Calculations on Cs2SeS2 [Cmc21] with r²SCAN+rVV10 shifted to the HSE06 gap yield a long-wavelength limit of the optical refractive index n_∞ of 2.07, an optical permittivity ε_opt of 4.29, a refractive index at 589 nm of 2.24, a Δn(λ → ∞) of 0.339, an optical birefringence at 589 nm of 0.453 and a direct absorption edge (α = 1 μm⁻¹) of 2.23 eV.
With DFT-r2SCAN, we obtain for RaN2 [C2/c] a heat of formation of -0.5 eV/atom.
Calculations on K3Bi2PuTe6 [C2/m] with r²SCAN+rVV10 yield a heat of formation of -1.0 eV/atom.
With DFT-r2SCAN, we obtain for Sr2CaZn2 [P4/mbm] a Sr 4d partial density of states at the Fermi level per eV per Sr atom of 1.14, a Ca 3d partial density of states at the Fermi level per eV per Ca atom of 0.76 and a Zn 3d partial density of states at the Fermi level per eV per Zn atom of 0.005.
Calculations on Rb2AsI5 [I4mm] with r²SCAN + spin-orbit coupling yield a VB spin splitting of 190 meV, a valence-band linear Rashba/Dresselhaus spin-splitting coefficient of 1.1 eV Å, a conduction-electron spin splitting of 0.00 meV and a spin-splitting coefficient α for conduction electrons of 0.08 eV Å.
Calculations on NaTiF4 [Pbcn] with DFT-HSE06 yield a calculated bandgap of 3.6 eV.
With r²SCAN+rVV10, we obtain for Sr3InO [C2/c] an O quadrupolar coupling constant C_Q (absolute value) of 1.35 MHz and a highest O NQR frequency of 0.405 MHz.
Calculations on NiTi4S8 [C2/m] with DFT-r2SCAN yield an avg. Bader charge (Ni) of 0.74 e, an avg. Bader charge (Ti) of 1.79 e and an avg. Bader charge (S) of -0.99 e.
Calculations on U(BH4)4 [Cmcm] with r²SCAN+rVV10 shifted to the HSE06 gap yield a direct absorption edge (α = 1 μm⁻¹) of 3.10 eV, a calculated offset of the absorption onset above the band gap of 0.05 eV, a direct absorption edge (α = 10 μm⁻¹) of 3.24 eV, an α at 589 nm (direct transitions only) of 0.00 per μm and an ideal solar cell efficiency η (thickness L = 0.5 μm, direct absorption) of 2.9 %.
Calculations on Sc3TaN4 [Cmmm] with DFT-r2SCAN yield a G of 188 GPa, a Young's modulus of 450 GPa, a lateral contraction ratio ν of 0.20, a theoretical density of 7.01 g/cc, a bulk modulus of elasticity of 248 GPa and a universal elastic anisotropy (A_U) of 0.02.
Calculations on the 99Ru Mössbauer spectrum of Mn2FeRuN4 [P1] with DFT-r2SCAN yield a Ru IS vs. Ru metal of -0.17 mm/s, a nuclear quadrupole coupling constant of ruthenium of -0.31 mm/s, a principal EFG component V_zz at the Ru site of -4.04 ×10²¹ V/m² and an EFG asymmetry parameter η at the Ru site of 0.56.
Calculations on LiPuRuRh [F-43m] with DFT-r2SCAN yield an unscreened Drude ħω_p of 3.11 eV, a lowest bulk plasmon energy of 12.12 eV, a total solar absorptance of an opaque surface of 42 %, a visible light transmission (VLT) through a 10 nm film of 13 % and an avg. Im ε_inter for λ from 800 to 2500 nm of 38.
Calculations on Na2TlYF8 [Pmmm] with DFT-r2SCAN yield a number of electrons in occupied 2p states per F atom of 5.6 and an occupied F 2p band center relative to the valence band maximum of -1.47 eV.
With DFT-r2SCAN, we obtain for CeCr4Al8 [I4/mmm] a K_0 of 90 GPa.
With r²SCAN+U+rVV10, we obtain for MnFe2Cl6 [Ibam] a principal EFG component V_zz at the Mn site of 0.26 ×10²¹ V/m², an EFG asymmetry parameter η at the Mn site of 0.74, a Mn quadrupolar coupling constant C_Q (absolute value) of 2.06 MHz, a highest Mn NQR frequency of 0.569 MHz, a principal EFG component V_zz at the Fe site of 12.0 ×10²¹ V/m² and an EFG asymmetry parameter η at the Fe site of 0.02.
With r²SCAN+U, we obtain for CuSe2O5 [Pbcn] a number of electrons in occupied 3d states per Cu atom of 9.1, an occupied Cu 3d band center relative to the valence band maximum of -3.61 eV, a number of electrons in occupied 4p states per Se atom of 2.0, an occupied Se 4p band center relative to the valence band maximum of -5.17 eV, a number of electrons in occupied 2p states per O atom of 4.8 and an occupied O 2p band center relative to the valence band maximum of -3.17 eV.
Calculations on YNi3AlB [P6/mmm] with DFT-r2SCAN (remark: metallic, and in good metals electrons carry most of the heat) yield a Pugh's ratio B/G of 2.17, a longitudinal sound velocity of 6.23 km/s, a sound velocity v_T (shear mode) of 3.33 km/s, an average elastic wave velocity v_m of 3.72 km/s, a T_Debye of 472 K and an amorphous limit of the lattice thermal conductivity of 1.3 W/m·K.
Calculations on Ti2Bi [I4/mmm] with DFT-r2SCAN yield an ε′(633 nm) of 6.4 and an imaginary part of the dielectric constant at a wavelength of 633 nm of 29.
Calculations on TbAu2In [Fm-3m] with DFT-r2SCAN yield a stiffness coefficient c11 of 121 GPa, a stiffness coefficient c12 of 93.7 GPa and a stiffness coefficient c44 of 34.1 GPa.
With DFT-r2SCAN, we obtain for Ca2VPt3Si4 [P-4m2] a magnitude of the spin contribution to the vanadium magnetic moment in the presence of SOC of 1.86 Bohr magnetons.
Calculations on Zn(AsF6)2 [P-1] with r²SCAN+rVV10 yield a G of 19.2 GPa, a Young's modulus of 47.2 GPa, a lateral contraction ratio ν of 0.23, a theoretical density of 4.19 g/cc, a bulk modulus of elasticity of 27.2 GPa and a universal elastic anisotropy (A_U) of 0.54.
With DFT-r2SCAN, we obtain for Ra3HgGe2O8 [P-3m1] a number of electrons in occupied 5d states per Hg atom of 9.9, an occupied Hg 5d band center relative to the valence band maximum of -4.88 eV, a number of electrons in occupied 4s states per Ge atom of 0.5, an occupied Ge 4s band center relative to the valence band maximum of -6.24 eV, a number of electrons in occupied 4p states per Ge atom of 1.0 and an occupied Ge 4p band center relative to the valence band maximum of -3.19 eV.
Calculations on CsAuThSe3 [Cmcm] with r²SCAN+rVV10 yield an occupied Th 5f band center relative to the valence band maximum of -1.24 eV, a number of electrons in occupied 4p states per Se atom of 4.6 and an occupied Se 4p band center relative to the valence band maximum of -2.24 eV.
Calculations on TlZnAlF6 [Imma] with r²SCAN shifted to the HSE06 gap yield a n_a(589 nm) of 1.57, a real part of the refractive index for E ∥ b at 589 nm of 1.56 and a refractive index along the c axis at 589 nm of 1.57.